DFT results

* bcc Nb Σ5 (210)[001] symmetrical tilt grain boundary with Co impurity, one impurity atom per 0.98 nm²: r2SCAN meta-GGA (remark: not checked against measurements; the two sides sheared, so it depends on the coverage) free-surface segregation energy from a substitutional site in bulk Nb (negative if bound) (solute at its most stable site on either fracture surface) -0.08 eV